Calculated properties

## Tl4SeS2 [Cmcm, no. 63]
r2SCAN+rVV10 results
orbital-resolved DOS at EF for Tl 6s (eV⁻¹ per Tl atom): 0.012
orbital-resolved DOS at EF for Tl 6p (eV⁻¹ per Tl atom): 0.006
orbital-resolved DOS at EF for Se 4p (eV⁻¹ per Se atom): 0.039
orbital-resolved DOS at EF for S 3p (eV⁻¹ per S atom): 0.022

## La3SnS6 [Cmc2_1, no. 36]
r2SCAN+rVV10 results
La 5d orbital occupancy per atom: 1.7
La 4f orbital occupancy per atom: 0.2
La 4f-band center vs. EF (occupied states): -2.25 eV
Sn 5s orbital occupancy per atom: 1.5
Sn 5s-band center vs. EF (occupied states): -7.15 eV
Sn 5p orbital occupancy per atom: 1.8

## TaVSi [Pnma, no. 62]
DFT-r2SCAN results
D(EF) with spin-orbit interaction: 0.36 per eV per atom
cohesive energy per atom with spin-orbit coupling (SOC): 6.28 eV per atom

## IrPt3 [R-3m]
DFT-r2SCAN results
remark: metallic, and in good metals electrons carry most of the heat
bulk/shear modulus ratio: 3.32
compressional wave velocity: 4.39 km s⁻¹
vt: 2.04 km s⁻¹
average sound velocity: 2.29 km s⁻¹
Debye temperature: 277 K
minimum phonon thermal conductivity: 0.77 W m⁻¹ K⁻¹